A surface Zr atom (bonded to 6 O, and to N of the adsorbate; 1.0 Å below the adsorbate-free surface's top heavy atom) beside the adsorbed product of the step O-H* + O-Hf(C5H5)(NMe2)2* → (O)2Hf(C5H5)(NMe2)* + HNMe2 (earlier: HfCp(NMe2)3 binds at O-H and loses NMe2 as HNMe2) on hydroxylated (001) surface of monoclinic ZrO2 with 7.5 bridging OH groups per nm² (surface coverage 0.93 nm⁻²) was studied in r2SCAN ΔSCF on r2SCAN+rVV10 geometries (remark: its lab check passed, but had no case like this; the product may have lower forms; less sure for a transition metal in a compound), where its Zr 3d5/2 binding energy shift relative to the substrate peak equals -0.09 eV, its initial-state term of ΔE_B(Zr 3d5/2) relative to the substrate line equals -0.12 eV and its final-state contribution to the Zr 3d5/2 core-level shift relative to the substrate peak equals 0.03 eV.

Within RPBE ΔSCF on r2SCAN+rVV10 geometries, a Zr atom (bonded to 4 N, and to 2 Ru of the surface) of intact adsorbed Zr(NEtMe)4 on bare Ru(0001) (coverage 0.63 per nm²) (remark: not checked against measurements; less sure for a transition metal in a compound) is found to have a core-level Zr 3d5/2 binding-energy shift (relative to Zr bonded to 4 N in gaseous Zr(NEtMe)4, after adding the adsorbate-free surface's work function) of -0.21 eV.

Within HSE06 ΔSCF on r2SCAN+rVV10 geometries, a Zr atom (in C9H24N3Zr; bonded to 3 N, and to 2 O of the surface) of the adsorbed product of the step O-H* + Zr(NEtMe)4 → O-Zr(NEtMe)3* + HNEtMe on amorphous Ta2O5 surface at a coverage of 4.7 OH per nm² (surface coverage 0.79 nm⁻²) (remark: not checked against measurements; one small patch, and a learned potential made the glass; the surface is metastable, as it has a lower form; the product may have lower forms; less sure for a transition metal in a compound) is found to have a core-level Zr 3d5/2 binding-energy shift (relative to Zr bonded to 4 N in gaseous Zr(NEtMe)4) of 0.18 eV.

Within r2SCAN ΔSCF on r2SCAN+rVV10 geometries, a Zr atom (bonded to 4 Cl, and to 2 F of the surface) of intact adsorbed ZrCl4 on a-HfO2 (6.7 F/nm²) (surface coverage 0.84 nm⁻²) (remark: not checked against measurements; one small patch, and a learned potential made the glass; the surface is metastable, as it has a lower form; a bond of the surface opens; less sure for a transition metal in a compound) is found to have a zirconium 3d5/2 core-electron binding energy shift (ΔCEBE) from Zr bonded to 4 Cl in gaseous ZrCl4 of -0.47 eV, a Zr 3d5/2 CLS in the initial-state approximation, relative to Zr bonded to 4 Cl in an isolated ZrCl4 molecule of 0.65 eV and a final-state contribution to the Zr 3d5/2 core-level shift relative to Zr bonded to 4 Cl in gas-phase ZrCl4 of -1.12 eV.

Within HSE06 ΔSCF on r2SCAN+rVV10 geometries, a Zr atom (in Cl2Zr; bonded to 2 Cl, and to 2 O of the surface) of the adsorbed product of the step O-H* + O-ZrCl3* → (O)2ZrCl2* + HCl (earlier: ZrCl4 binds at O-H and loses Cl as HCl) on SiO2(101) (α-cristobalite, single SiOH: 4.9 nm⁻²) (surface coverage 0.61 nm⁻²) (remark: not checked against measurements; the product may have lower forms; less sure for a transition metal in a compound) is found to have a zirconium 3d5/2 core-electron binding energy shift (ΔCEBE) from Zr bonded to 4 Cl in gaseous ZrCl4 of -0.79 eV.